| Crystal | Space group | System | Theory | Remark | Result |
|---|---|---|---|---|---|
| bare Ni(111) slab | - | surface Ni atom (bonded to H and 9 Ni; level with the adsorbate-free surface's top heavy atom; one of 2 alike) beside the adsorbed product of the step N2H4 → NHNH2* + H* (N2H4 dissociates at a bond to H), adsorbed at a surface density of 1.20 × 10¹⁴ per cm² | PBEsol ΔSCF on r2SCAN+rVV10 geometries | its calibration, in a metal, may not carry over; the product may have lower forms; about the mean of a spin-split line | Ni 2p3/2 core-level binding energy relative to EF (calibrated against one experimental peak) 851.90 eV |
| Al(CH3)2 adsorbed on Al/Ir-terminated IrAl(110) precovered with 2.9 CH2CHCH2 per nm² | - | 1.02 nm² cell | rev-vdW-DF2 | - | Bader charge on the adsorbate (net) 0.59 e; work function change upon adsorption, ΔΦ 0.31 eV; maximum harmonic vibrational wavenumber of the adsorbate 3004 cm^-1 |
| interstitial H near the interface of pseudomorphic Ge on Si(001) | - | 4.1 Å into the Si from interface 1, bonded to 2 Si at charge +1, bonded to 1 Si at charge -1 | HISS | one site in one model; shallow levels aren't counted; its depth differs with its charge | q(EF = E_VBM), Ge 1 e; stable charge state with the Fermi level at the conduction band minimum of Ge -1 e |
| Cl at the Σ3 (112)[1-10] CTB in BCC W | - | substitutional (W replaced), solute loading 2.71 atoms per nm² | r2SCAN + Landauer transport | this method missed its lab check on pure metals' clean boundaries; may not be converged | segregation-induced change in GB specific resistance 0.494 fΩ m²; specific resistance 1.49 fΩ m²; average probability of electron reflection 55.5 %; area-normalized Landauer conductance 0.3727 ×10¹⁵ S/m² |
| initially clean asymmetric-dimer Ge(100)-p(2×2) with F added to a coverage of 6.3 × 10¹⁴ atoms/cm² | - | recoil ejection of GeF from the surface, T = 0 K, supercell area 1.28 nm², outward normal recoil of the whole GeF species, with its Ge atom 1.64 Å deeper than the topmost atom and 3 Ge–Ge bonds to the surface | HSE06 on r2SCAN geometries | the same calculation in r2SCAN missed its lab check on differences between elements' cohesive energies | energy required to fully detach neutral GeF without re-optimisation of either fragment 4.78 eV |
| SiH2I2* dissociation to SiHI2* + H* on the (10-12) face of Si-terminated TaSi2 carrying 3.9 N(CH3)2 per nm² | - | in-plane cell area 1.53 nm² | optB88-vdW//rev-vdW-DF2 | the same calculation in rev-vdW-DF2 missed its lab check on clean surfaces' barriers; the surface itself rearranges; the layer rearranges into a higher form than its reference, and a lower one may exist; the barrier may be far too high, as the top wasn't joined to the reactant; no saddle, as the path falls straight to the products | energy at the proposed path's maximum minus that of the non-interacting adsorbed products 0.84 eV |
| non-crystalline In-Ga oxide of metal composition In:Ga = 1:1 | - | Ga atom (bonded to 4 O; 3.81 Å from the defect) at an O vacancy (charge 0; the missing O was bonded to 2 In and 1 Ga; nearest metals Ga at 1.6 Å, In at 2.0 Å, In at 2.3 Å, In at 3.6 Å and In at 3.7 Å) | LAK on r2SCAN geometries | such values missed their lab check; a learned potential made the glass; the sign means little, as η is near 1 | ⁷¹Ga C_Q -18.4 MHz |
| wurtzite GaN | P63mc | Mn on Ga's site next to O on N's site, charge 0, spin 5/2, about Cs symmetry, nucleus: N with 3 Ga at 1.90 to 1.92 Å and 1 Mn at 2.05 Å, 2.05 Å from the atom with the most spin, mean of 3 alike | PBEsol on HSE06 geometries | - | ¹⁴N isotropic hyperfine coupling constant 0.86 MHz; ¹⁴N dipolar HFCC A_dip (A∥ = A_iso + 2A_dip) 0.40 MHz; ¹⁴N NQCC -1.24 MHz; net unpaired spin inside the atomic Voronoi polyhedron 0.093 electrons |